Formula & Space group & System & Theory & Remark & Result \\
\hline
cubic Ni3Al4 & Ia-3d & - & optB88-vdW//rev-vdW-DF2 & - & harmonic enthalpy of formation at 298 K -0.644 eV/atom \\
post-reactive complex for SiH3N(CH3)2 + SiHCl3 → SiH3SiCl3 + HN(CH3)2 (silylation, gas phase) & - & spin multiplicity 1 & ωB97X-D3(BJ) & - & H-N distance (bond that the reaction forms) 1.01 Å; H-N Mayer bond order (bond that the reaction forms) 0.95 \\
methylated amorphous SiO2 (a model of SiOCH), with 2.8 Si-CH3 and 1.4 OH per nm² & - & reaction O-[C4H12NSi]* + HfCl4 → O-HfCl3* + [C4H12NSi]Cl at a full inhibitor layer of bis(dimethylamino)dimethylsilane (bound by SiMe2(NMe2)2 + H* → SiC4H12N* + C2H7N; 0.7 per nm²), 1.45 nm² cell, gas at 10 Pa & transition-state theory on r2SCAN+rVV10 & not checked against measurements; one patch of a glass that a learned potential made; the slab may have a lower form; with estimated vibrations & log10 of the prefactor of the reaction from the adsorbed state in s⁻¹ (250 °C) 12.6; log10 of the rate constant of the reaction from the adsorbed state in s⁻¹ (250 °C) -4.0 \\
BBB/Rh(111) & - & - & rev-vdW-DF2 & this method missed its lab check & formation energy (against BH3(g) and H2(g)) -3.88 eV \\
unsupported 8-cation-layer (011) slab cleaved from ferroelectric o-HfO2 (Pca21) & - & unpassivated film, in-plane lattice biaxially strained by +3%, c is the polar axis, surface names follow its pre-relaxation polarization & r2SCAN+rVV10 & not checked against measurements; the film left that phase as it relaxed, and what it became depends on the search & spacing between cation layers 1 and 2 (counted from the polarization's positive face) 1.033 Å; spacing between cation layers 2 and 3 (counted from the polarization's positive face) 2.519 Å; spacing between cation layers 3 and 4 (counted from the polarization's positive face) 1.161 Å; spacing between cation layers 4 and 5 (counted from the polarization's positive face) 2.438 Å; spacing between cation layers 5 and 6 (counted from the polarization's positive face) 1.161 Å; spacing between cation layers 6 and 7 (counted from the polarization's positive face) 2.518 Å \\
Al-terminated Al3Ti(110) surface with one Al atom at 4.0 Å depth replaced by O & - & O moves off-site on relaxation & rev-vdW-DF2 & this method missed its lab check on pure metals & substitution energy (O taken from gaseous H2O minus H2, Al returned to solid Al) 0.69 eV \\
gaseous Si(NMe2)(OMe)3 & - & - & PBE0-D3(BJ) & - & Si-N distance (centre to ligand) 1.698 Å; shortest Si-O distance (centre to ligand) 1.627 Å; longest Si-O distance (centre to ligand) 1.637 Å; intrinsic atomic orbital charge on the central Si 1.74 e; Bader charge on the central Si 3.24 e \\
the reaction Zn(C2H5)* + H* → Zn* + C2H6* on Ru(0001) & - & - & harmonic transition-state theory on RPBE//rev-vdW-DF2 & - & log10 of the forward rate constant in s⁻¹ (200 °C, per site at unit coverages) -3.6; log10 of the forward rate constant in s⁻¹ (300 °C, per site at unit coverages) -0.8; log10 of the forward rate constant in s⁻¹ (400 °C, per site at unit coverages) 1.2; log10 of the backward rate constant in s⁻¹ (300 °C, per site at unit coverages) 0.2 \\
amorphous phase of InGaZnO4 (3 K/ps quench) & - & Ga atom (bonded to 4 O; 3.91 Å from the defect) at an O vacancy holding one H (charge -1; as H on metal; the missing O was bonded to 1 In and 2 Ga; nearest metals Ga at 1.6 Å, In at 1.6 Å, Ga at 2.2 Å, In at 3.1 Å and Ga at 3.6 Å) & r²SCAN & such values missed their lab check; a learned potential made the glass; metals trap two of the electrons, and in HSE06 such forms are almost never as stable as charge +1 & quadrupole coupling C_Q of ⁷¹Ga 26.1 MHz; field-gradient asymmetry η 0.28 \\
6.9 O atoms/nm² at the interface between CsCl-type NiAl(110) and CsCl-type NiAl(110) & - & lower layer first, close-packed rows parallel & r²SCAN & this method missed its lab check; an idealized interface; the parted faces rebuild & work of separation (at the weakest cut) 2.81 J/m² \\
(Y, Ta) co-doped monoclinic ZrO2 (P21/c) with 3.12% Y and 3.12% Ta on the cation sites & - & zero pressure, one Zr30YTaO64 SQS & LDA & not checked against measurements & shortest edge of the pseudocubic cell 5.088 Å; middle edge of the pseudocubic cell 5.185 Å; longest edge of the pseudocubic cell 5.239 Å \\
rhombohedral CaSi2 & R-3m & silicon vacancy (V_Si) & GGA-PBEsol & the same calculation in r2SCAN missed its lab check on diffusion in compounds & effective formation energy (stoichiometric crystal at 300 °C) 1.08 eV \\
CHOH adsorbed on Mo(110) precovered with 10.7 O per nm² & - & 1.12 nm² cell & r2SCAN+rVV10//rev-vdW-DF2 & the same calculation in rev-vdW-DF2 missed its lab check on clean surfaces; an adsorbed state may be short-lived; the layer has a lower arrangement that the search missed & change in adsorption energy from the clean surface (positive if weaker) 0.18 eV \\
rhombohedral BiScO3 & R3c & - & LDA & not checked against measurements; the cell is polar, so this may be a frozen ferroelectric's response & static dielectric constant (at 0 K) 40.1 \\
polar orthorhombic (Pca21) HfO2 with Ca on 6.25% of the cation sites and compensating vacancies on 3.12% of the O sites & - & (111) film at 0% biaxial strain, one quasi-random Hf30Ca2O62 cell, single domain, axis 1 the long one and 3 along the polarization as counted from fluorite & r²SCAN & not checked against measurements & piezoelectric constant e33 -1.02 C/m²; piezoelectric constant e31 -1.36 C/m²; piezoelectric constant e32 -1.39 C/m²; piezoelectric constant e15 -0.24 C/m²; piezoelectric constant e24 0.51 C/m² \\
near-interface Si dangling bond with two C and one N back-bonds at nitrided SiO2 on 4H-SiC(11-20) & - & 0.6 Å into the 4H-SiC from interface 1, total charge 0, reaction: Si-F + H2O → Si-OH + HF & HISS + transition-state theory with a kT/h prefactor & one path at one site in one model; an end point may not be fully relaxed; more than one step, with one saddle converged; the path dips below its start; the reactants have a lower arrangement; not checked against measurements & log10 of the zero-point-corrected forward rate per second (at 125 °C) -1.2; log10 of the zero-point-corrected forward rate per second (at 400 °C) 4.8 \\
(0001)-oriented LaF3 surface & - & reaction LaI3* → La vacancy + LaI3(g) at a top La atom (originally bonded to 9 F), surface unit cell of 1.33 nm² & ωB97M-V//r2SCAN+rVV10 & not checked against measurements & desorption energy of the etch product 7.36 eV \\
hydrogenated a-SiCN containing 39 atom % H (Si36N22C28H54 supercell) & - & reaction Si-H + H2 → Si-H + H2 of one molecule with one Si-H bond, at one 1.49 Å bond picked for a low transition state, with the attacked Si bonded to 1 H, 2 N and 1 C, and the leaving H to 1 Si, at the transition state & r2SCAN+rVV10 & the glass is a bond-switching model; other bonds change too & distance from the attacked Si to the leaving H 2.62 Å; distance from the attacked Si to the molecule's attacking H 2.35 Å; distance from the molecule's attacking H to the transferred H 2.03 Å; distance from the leaving H to the transferred H 0.76 Å \\
Zr3Al4C6 & R-3m & r2SCAN structure & LAK + Boltzmann transport with a constant mean free path & not checked against measurements & transverse orbital magnetoresistance Δρ/ρ (averaged over three axes, with field times mean free path at 100 T nm) 3.1 %; transverse orbital magnetoresistance Δρ/ρ (averaged over three axes, with field times mean free path at 1000 T nm) 91 %; longitudinal orbital magnetoresistance Δρ/ρ (averaged over three axes, with field times mean free path at 100 T nm) 1.5 %; longitudinal orbital magnetoresistance Δρ/ρ (averaged over three axes, with field times mean free path at 1000 T nm) 29 % \\
h-BN-like Al0.67Sc0.33N with 8.33% Y substitution on the cation sublattice, layers constrained to be planar & - & in-plane lattice fixed to that of wurtzite (0001) at +1% biaxial strain, one Al28Sc16Y4N48 special quasirandom structure & HSE06 on r2SCAN+rVV10 geometries & not checked against measurements & highest filled level relative to the wurtzite film's (aligned at the anions) 1.18 eV; lowest empty level relative to the wurtzite film's (aligned at the anions) -0.82 eV \\
Si DB with Si_2O backbonding near the SiO2/Si(001) interface & - & 1.2 Å into the Si from interface 1, total charge 0, reaction: Si• + HF → Si-F + H & HISS + transition-state theory with a kT/h prefactor & one path at one site in one model; the released atom ends up bonded, not free; not checked against measurements & log10 of the zero-point-corrected forward rate per second (at 125 °C) 2.1; log10 of the zero-point-corrected forward rate per second (at 400 °C) 6.7; log10 of the zero-point-corrected reverse rate per second (at 125 °C) -12.0; log10 of the zero-point-corrected reverse rate per second (at 400 °C) -1.6 \\
gas-phase ion-pair formation e⁻ + WOCl4(OMe2) → WOCl3(OMe2)⁺ + Cl⁻ + e⁻ & - & - & r2SCAN-D4//ωB97X-D3(BJ) & not checked against measurements & thermochemical threshold energy at 0 K 6.63 eV \\
zircon-type HfSiO4 & - & oxygen vacancy (V_O), N↑ − N↓ equivalent to 0 μB at q = +2 and 1 μB at q = +1 & r²SCAN & one charge is never the lowest (negative U); this method missed its lab check & transition level above valence band (+2/+1) 2.63 eV; transition level below conduction band (+2/+1) 3.36 eV \\
the gas-phase dissociative electron attachment e⁻ + C2F3 → CF2 + CF⁻ & - & parent molecule: trifluorovinyl radical & ωB97M-V//ωB97X-D3(BJ) & not checked against measurements & thermochemical threshold energy at 0 K 2.22 eV \\